Q: What does HSE06-D3(BJ)//r2SCAN+rVV10 give for the reaction O-GaEt2* + N2H4 → O-GaEt(NHNH2)* + C2H6 (co-reactant's ligand exchange; following O-H* + GaEt3 → O-GaEt2* + C2H6; the grafted Ga is bonded to one O and one OH of the surface) on SiO₂(101) (α-cristobalite, 4.9 single silanols/nm²) (simulation box cross-sectional area: 1.63 nm2) (remark: not checked against measurements; includes a rearrangement of the surface)?
A: The adsorption energy before reaction (negative if bound) is -1.15 eV.